Calculated properties

Formula & Symmetry & System & Functional & Remark & Maximum zone-center phonon frequency (no LO-TO splitting) [cm^-1] \\
\hline
tetragonal CaSnO$_{2}$ & P4mm & - & SevenNet-l3i5+D3(BJ) (machine-learned potential) & without LO-TO splitting & 428 \\
rhombohedral LiOs$_{2}$AgO$_{6}$ & R32 & - & PET-OMat-S (machine-learned potential) & without LO-TO splitting & 654 \\
tetragonal Be$_{2}$RuPt & P4/mmm & sheared by +2.4% between the [100] and [001] axes & PET-OMAD-S (machine-learned potential) & without LO-TO splitting & 508 \\
orthorhombic FeVO$_{4}$ & Cmmm & - & PET-OMat-S (machine-learned potential) & without LO-TO splitting & 725 \\
chalcopyrite ZnSnSb$_{2}$ & - & pressurized to 2 GPa & DFT-PBEsol & without LO-TO splitting & 217 \\
GaB3N2P2 & Imm2 & +1.6% biaxial strain in the (010) plane & GFN1-xTB (tight binding) & without LO-TO splitting & 1185 \\
trigonal WMoSe$_{2}$Te$_{2}$ & P3m1 & - & MACE-MPA-0+D3(BJ) (machine-learned potential) & without LO-TO splitting & 310 \\
tetragonal Sc$_{2}$InN$_{3}$ & P4/mmm & - & MACE-MPA-0 (machine-learned potential) & without LO-TO splitting & 581 \\